Simulation summary

Crystal  Space group  Case  Method  Remark  Result
CaMgY2(110) surface  P4/mmm  10.6 Å thick film  HSE12s  -  mean density of states in a window of roughly ±0.2 eV centred on EF 0.942 states/eV per atom
ordered Hf0.875Ti0.125C  C2/m  Sc atom occupying a Hf lattice site (site 4 of 4), 14.3% Sc doping  HSE06 hybrid DFT  -  mean density of states in a window of roughly ±0.4 eV centred on EF 0.172 states/eV per atom
Mg3RhAg2  P-3m1  (10-10) surface, 3.9 Å film  HSE06 hybrid DFT  doubtful  work function φ 3.27 eV
NiO2F  C2221  neutral vacant Ni site, 32 atoms per supercell, pure elements as reference  r2SCAN meta-GGA  doubtful: the cells may be in different spin or electronic states, so their differences needn't come from the stated change  E_f 0.34 eV
Ge2Sn3C3  Pm  -  r2SCAN meta-GGA  -  lattice constant a 5.326 Å; unit cell dimension b 3.671 Å; unit cell dimension c 7.319 Å; density 6.236 g/cm^3; avg. NN distance rNN 1.972 Å; average distance from Sn to its 2 nearest neighbors 2.237 Å
AuCu5Sn3Bi3  P3m1  neutral interstitial Au, 36 atoms per supercell, pure elements as reference  r2SCAN meta-GGA  -  E_f 0.05 eV
Cd4Sn3GeAs8  C2  -  PET-MAD-S 1.6 (machine-learned potential)  -  E_form -0.18 eV atom⁻¹
ordered Ge3.5Si1.5C2  Cm  neutral vacant Ge site (site 5 of 7), 42 atoms per supercell, pure elements as reference  DFT-LDA  doubtful: it includes the strain energy of another functional's geometry  E_f -0.25 eV